Simulation summary

MgHgO2 in Pmmn by HSEsol => theoretical direct band gap 0.881 eV
monoclinic Sr2TaNbO7 in Cm, -3% (001) biaxial strain by OFR2 => theoretical direct band gap 4.376 eV